Calculations on the dissociation of InHCl<sub>2</sub> into InCl<sub>2</sub> and H in the gas phase with B2GP-PLYP-D3(BJ)//ωB97X-D3(BJ) (remark: not checked against measurements) yield a bond dissociation energy at 0 K of 2.74 eV.
With harmonic transition-state theory on rev-vdW-DF2, we obtain for the transformation of surface-bound MoO<sub>2</sub>(NH<sub>3</sub>) into surface-bound MoO(NH<sub>2</sub>)(OH) on the Mo/N-terminated (001) facet of β-phase Mo<sub>2</sub>N (remark: this method missed its lab check on barriers) a log10 k<sub>f</sub>(200 °C) in s⁻¹ of 1.2, a log10 k<sub>f</sub>(300 °C) in s⁻¹ of 3.1, a log10 k<sub>f</sub>(400 °C) in s⁻¹ of 4.4 and a log10 k<sub>b</sub>(300 °C) in s⁻¹, backward reaction of 6.6.
With PBEsol, we obtain for ZrO<sub>2</sub> (Pca2₁) doped with Ti at 6.25% of the cation sublattice ((111) epitaxial film, -3% biaxial strain, alloy modeled by one Zr<sub>30</sub>Ti<sub>2</sub>O<sub>64</sub> SQS) (remark: not checked against measurements) a mean static dielectric constant at fixed strain of 26.3, an ε<sub>zz</sub>^S (static, z along the film normal) of 28.6, an average high-frequency dielectric constant ε<sub>∞</sub> of 5.67, a low-frequency dielectric constant along [100], the long axis, at constant strain of 22.4, an ε<sub>22</sub>^S (static) of 27.7 and a static dielectric tensor component ε<sub>33</sub> at fixed strain, with 3 along the polar axis c of 28.8.
Calculations on Al<sub>4</sub>Ca in I4/mmm (orientation-averaged, single crystal, diffuse surface scattering (p = 0)) with r2SCAN + a Boltzmann size-effect model (remark: not checked against measurements; its bulk resistivity comes from a calculation that missed its lab check) yield a film resistivity ρ at t = 5 nm, T = 295 K of 51.8 micro-ohm cm, a film resistivity ρ at t = 10 nm, T = 295 K of 40.1 micro-ohm cm, a film resistivity ρ at t = 20 nm, T = 295 K of 33.9 micro-ohm cm and a film resistivity ρ at t = 50 nm, T = 295 K of 30.2 micro-ohm cm.